Calculated properties

one H2 molecule on free-standing graphene with a four-atom hole (one C and its three neighbours) | transition-state theory on rev-vdW-DF2 on r2SCAN+rVV10 geometries (remark: not checked against measurements; rough, by a factor of ten or more; no tunnelling) | log10(k/s⁻¹) for crossing the permeation barrier, per pore, from the gas at 1 bar and 25 °C: -15.6 | log10(k/s⁻¹) for crossing the permeation barrier, per pore, from the gas at 1 bar and 400 °C: -3.3